First-principles data

According to DFT-r2SCAN, UFeSn [#189] (remark: doubtful) has a ΔHf of -0.07 eV per atom.

At the rVV10 level, C6H18Si2Te [#15] shows a ΔHf of -0.24 eV per atom.

According to rev-vdW-DF2, Hf2MoSe2Te4 [#156] has a ΔHf of -0.54 eV per atom.

At the DFT (LDA) level, In2Bi2Se5 [P-3m1] (remark: doubtful: it includes the strain energy of another functional's geometry) shows a ΔHf of -0.38 eV per atom.